beta-Si3N4 (P63/m, No. 176), Ge_N defect, nitrogen site having 3 silicon neighbours, mean distance 1.74 Å, excess of spin-up over spin-down worth 0 μB at charge +3 and 1 μB at charge +2, charge +2 relaxed to a metastable form by r2SCAN (remark: it has rearranged away from the named sites; one charge is never the lowest (negative U); such values missed their lab check) => spectral width of the emission at T = 0 K (e⁻ capture, initial q = +3) 0.50 eV
beta-Ga2O3 (C2/m), C on O's site, on the O site with 3 Ga neighbours at a mean 1.91 Å, net spin 0 μB at charge +2 and 1 μB at charge +1, in a metastable form at charge +1 by HSE06 (remark: one charge is never the lowest (negative U); the host also self-traps holes; such values missed their lab check) => emission linewidth at 0 K for hole capture by the +1 charge state 0.57 eV
monoclinic HfO2, La_Hf-V_O complex, oxygen site having 3 hafnium neighbours, mean distance 2.08 Å, excess of spin-up over spin-down worth 0 μB at charge +1 and 1 μB at charge 0 by DD-r²SCAN (remark: the host also self-traps holes; such values missed their lab check) => emission linewidth at 0 K for hole capture by the 0 charge state 0.52 eV
4H-SiC, C_i defect, μ_tot(q = 0) = 2 μB, μ_tot(q = -1) = 1 μB, q = 0 in a metastable atomic configuration by HSE06 (remark: such values missed their lab check) => emission linewidth at 0 K for hole capture by the -1 charge state 0.48 eV
α-quartz SiO2 (P3221, No. 154), Se_O defect, M_tot = 1 μ_B at q = +1, M_tot = 0 μ_B at q = 0 by HSE06 (remark: such values missed their lab check) => spectral width of the emission at T = 0 K (e⁻ capture, initial q = +1) 0.63 eV, emission linewidth at 0 K for hole capture by the 0 charge state 0.62 eV
InGaZnO4 (P2/m, No. 10), Ga_Zn-V_O complex, cation-ordered model, O sublattice site surrounded by 2 Ga + 2 Zn at 1.99 Å on average, spin moment 1 μB at charge +2 and 0 μB at charge +1, higher-energy local minimum at charge +2 by HISS (remark: one charge is never the lowest (negative U); the pair isn't bound at some charges; such values missed their lab check) => emission linewidth at 0 K for hole capture by the +1 charge state 0.48 eV
zinc-blende SiGe (F-43m, No. 216), C_i defect, ordered alloy, total magnetic moment 1 μB for q = +1 and 0 μB for q = 0 by r2SCAN (remark: such values missed their lab check) => spectral width of the emission at T = 0 K (e⁻ capture, initial q = +1) 0.12 eV
diamond-cubic Ge (Fd-3m), C on Ge's site next to a vacancy of Ge, net spin 1 μB at charge -1 and 2 μB at charge -2 by HISS (remark: the spin is unsure; such values missed their lab check) => spectral width of the emission at T = 0 K (e⁻ capture, initial q = -1) 0.09 eV, emission linewidth at 0 K for hole capture by the -2 charge state 0.06 eV